Calculated properties

| crystal | space group | theory | result |
|---|---|---|---|
| TlSnBr2F | P2_1/m | r²SCAN+rVV10 | number of electrons in occupied 5p states per Sn atom 1.2; band center ε_5p − E_VBM of occupied Sn states -3.15 eV; number of electrons in occupied 4p states per Br atom 5.3; band center ε_4p − E_VBM of occupied Br states -2.05 eV; number of electrons in occupied 2p states per F atom 5.6; band center ε_2p − E_VBM of occupied F states -4.30 eV |
| LaSc8 | I4/mmm | r2SCAN | number of electrons in occupied 5d states per La atom 3.0; centre of gravity of the occupied La 5d states with respect to the Fermi energy -1.15 eV; number of electrons in occupied 4f states per La atom 0.1; centre of gravity of the occupied La 4f states with respect to the Fermi energy -0.52 eV; number of electrons in occupied 3d states per Sc atom 1.8; centre of gravity of the occupied Sc 3d states with respect to the Fermi energy -0.89 eV |
| YFeIn4 | Cmcm | r2SCAN | number of electrons in occupied 4d states per Y atom 2.1; centre of gravity of the occupied Y 4d states with respect to the Fermi energy -2.11 eV; number of electrons in occupied 3d states per Fe atom 6.8; centre of gravity of the occupied Fe 3d states with respect to the Fermi energy -2.22 eV; number of electrons in occupied 5s states per In atom 1.1; centre of gravity of the occupied In 5s states with respect to the Fermi energy -5.68 eV |
| SrAgGa2Ge | Imm2 | r2SCAN | number of electrons in occupied 4d states per Ag atom 9.8; centre of gravity of the occupied Ag 4d states with respect to the Fermi energy -5.32 eV; number of electrons in occupied 4s states per Ga atom 1.2; centre of gravity of the occupied Ga 4s states with respect to the Fermi energy -6.76 eV; number of electrons in occupied 4p states per Ga atom 2.4; centre of gravity of the occupied Ga 4p states with respect to the Fermi energy -3.37 eV |
| Cr3NiRh4 | I4/mmm | r2SCAN | number of electrons in occupied 3d states per Cr atom 4.9; centre of gravity of the occupied Cr 3d states with respect to the Fermi energy -2.07 eV; number of electrons in occupied 3d states per Ni atom 8.7; centre of gravity of the occupied Ni 3d states with respect to the Fermi energy -2.09 eV; number of electrons in occupied 4d states per Rh atom 8.3; centre of gravity of the occupied Rh 4d states with respect to the Fermi energy -2.94 eV |
| Mg2PdGa6 | C2/m | r2SCAN | number of electrons in occupied 4d states per Pd atom 9.3; centre of gravity of the occupied Pd 4d states with respect to the Fermi energy -3.94 eV; number of electrons in occupied 4s states per Ga atom 1.1; centre of gravity of the occupied Ga 4s states with respect to the Fermi energy -6.47 eV; number of electrons in occupied 4p states per Ga atom 2.3; centre of gravity of the occupied Ga 4p states with respect to the Fermi energy -4.02 eV |
| ZnMoN2 | P6_3/mmc | r2SCAN | number of electrons in occupied 3d states per Zn atom 10; band center ε_3d − E_VBM of occupied Zn states -7.48 eV; number of electrons in occupied 4d states per Mo atom 4.3; band center ε_4d − E_VBM of occupied Mo states -4.27 eV; number of electrons in occupied 2p states per N atom 4.3; band center ε_2p − E_VBM of occupied N states -5.02 eV |
| LaPt4Zn | F-43m | r2SCAN | number of electrons in occupied 3d states per Zn atom 10; centre of gravity of the occupied Zn 3d states with respect to the Fermi energy -7.24 eV |
| Ba2YBiO6 | R-3 | r2SCAN | number of electrons in occupied 5p states per Ba atom 5.9; band center ε_5p − E_VBM of occupied Ba states -10.47 eV; number of electrons in occupied 4d states per Y atom 1.3; band center ε_4d − E_VBM of occupied Y states -2.05 eV; number of electrons in occupied 6s states per Bi atom 0.9; band center ε_6s − E_VBM of occupied Bi states -8.10 eV |
| K2HgO2 | I4/mmm | r2SCAN | number of electrons in occupied 3p states per K atom 6.0; band center ε_3p − E_VBM of occupied K states -12.34 eV; number of electrons in occupied 5d states per Hg atom 9.6; band center ε_5d − E_VBM of occupied Hg states -6.42 eV; number of electrons in occupied 2p states per O atom 5.2; band center ε_2p − E_VBM of occupied O states -1.20 eV |
| TiCoNiGe | I-4m2 | r2SCAN | number of electrons in occupied 3d states per Ti atom 3.0; centre of gravity of the occupied Ti 3d states with respect to the Fermi energy -2.69 eV; number of electrons in occupied 3d states per Co atom 7.9; centre of gravity of the occupied Co 3d states with respect to the Fermi energy -2.28 eV; number of electrons in occupied 3d states per Ni atom 8.9; centre of gravity of the occupied Ni 3d states with respect to the Fermi energy -2.61 eV |
| C15H7BBr4F2N2 | C2/c | r²SCAN+rVV10 | number of electrons in occupied 2p states per C atom 2.7; band center ε_2p − E_VBM of occupied C states -5.01 eV; number of electrons in occupied 1s states per H atom 0.7; band center ε_1s − E_VBM of occupied H states -6.11 eV; number of electrons in occupied 2p states per B atom 1.1; band center ε_2p − E_VBM of occupied B states -7.13 eV |